DFT results

[r2SCAN] wurtzite GaN (P6₃mc), Arᵢ defect: distance from the Ar atom to its nearest neighbour, Ga (charge +2) = 2.28 Å, distance from the Ar atom to its nearest neighbour, N (charge +1) = 2.15 Å, distance from the Ar atom to its nearest neighbour, Ga (charge 0) = 2.13 Å